AgCdICl2 (Cm)
functional: DFT (LDA)
mean atomic volume: 28 Å³/atom

SrBrI (P4/nmm)
functional: DFT (LDA)
formation enthalpy: -2.3 eV atom⁻¹

CdZn3Se2STe (Cm, no. 8)
functional: DFT-r2SCAN
lowest ω_opt(Γ) (< 0 if imaginary): 54.82 cm^-1

Mo2P3 (P-6m2)
functional: DFT-r2SCAN
DOS within ~0.2 eV of EF: 0.196 states/eV per atom
ħω_p (directional average): 2.700 eV
ħω_p,ab: 3.281 eV
bulk resistivity × MFP, directional mean: 33.95 10⁻¹⁶ Ω m²
in-plane ρλ product: 23.48 10⁻¹⁶ Ω m²

Mg3Rh2Cu (Cmmm, no. 65)
functional: DFT-HSE06
bulk modulus: 106 GPa

MgGeN2 (R3m, no. 160)
functional: DFT-PBEsol
C33: 299.5 GPa
C44: 51.79 GPa
Poisson's ratio (Hill): 0.284
speed of sound (longitudinal, polycrystalline): 7.303 km/s
transverse elastic wave velocity in the polycrystal: 4.011 km/s
Debye temperature derived from elastic moduli: 581.8 K

TaC (P-62m, no. 189)
functional: DFT-HSE06
calculated band-gap energy: 0.0 eV

ZnZr3Ti2 (P4/mmm)
functional: DFT-HSE06
remark: without LO-TO splitting
highest optical phonon frequency at Γ: 236 cm^-1

Ba3CaTe4 (P4/mmm)
functional: DFT-HSE06
calculated band-gap energy: 2.2 eV

MgPb5SSe5 (P2/m, no. 10), +4.5% biaxial strain in the (001) plane, other dimensions held
functional: WC
calculated band-gap energy: 0.5 eV

CaSb2S3O (Cm, no. 8)
functional: DFT-HSE06
remark: without LO-TO splitting
highest optical phonon frequency at Γ: 584 cm^-1

Ir2Ag5 (C2/m, no. 12)
functional: PET-OMat-S (machine-learned potential)
lowest ω_opt(Γ) (< 0 if imaginary): 70.03 cm^-1

BS (R3m, no. 160)
functional: rev-vdW-DF2
mean atomic volume: 14 Å³/atom

ScTa5 (Cmmm, no. 65)
functional: DFT-PBEsol
mean atomic volume: 18 Å³/atom

La2CaAl (P4/mmm, no. 123)
functional: DFT-PBEsol
remark: doubtful: two programs disagree under PBEsol
ħω_p (directional average): 3.311 eV
c-axis unscreened plasma energy: 3.587 eV

SrBe2As2 (I4/mmm, no. 139)
functional: PET-MAD-S 1.6 (machine-learned potential)
formation enthalpy: -0.8 eV atom⁻¹